The Cl_Cu–Cl_Cu defect pair in copper in Fm-3m (108-site supercell) was studied in RPBE on rescaled r2SCAN geometries (remark: not checked against measurements; the two sharing one site, which wasn't tried, may be lower; the interaction reaches far, so further shells and periodic images may matter; only an order of magnitude, with no vibrational entropy), where its log10 of the equilibrium pairing constant (the pairs' concentration over the product of the lone atoms', all per host atom, in dilute solution at 100 °C) equals 8.2 and its log10 of the equilibrium pairing constant (the pairs' concentration over the product of the lone atoms', all per host atom, in dilute solution at 400 °C) equals 4.9.
Within r2SCAN meta-GGA, the Ti_Al-N_i pair in aluminium in Fm-3m (108-site supercell) (remark: not checked against measurements; the interaction reaches far, so further shells and periodic images may matter; only an order of magnitude, with no vibrational entropy) is found to have a log10 of the equilibrium pairing constant (the pairs' concentration over the product of the lone atoms', all per host atom, in dilute solution at 100 °C) of 2.9 and a log10 of the equilibrium pairing constant (the pairs' concentration over the product of the lone atoms', all per host atom, in dilute solution at 400 °C) of 2.1.